Computed values

At the HSE06 on r²SCAN geometries level, Ge (Fd-3m) with Te on 1.85% of the Ge sites (8.1×10²⁰ cm⁻³) (periodic array of neutral dopants, at the undoped r2SCAN lattice, no spin-orbit coupling, conduction band edge taken at L) (remark: not checked against measurements) shows a conduction band edge shift ΔEc on doping (lowest split level) of -0.273 eV, a spectral weight of the lowest level of the split conduction band edge of 82 %, a dopant-induced shift of the second-lowest CBM sublevel of 0.320 eV and a spectral weight of the second-lowest sublevel of the split CBM of 17 %.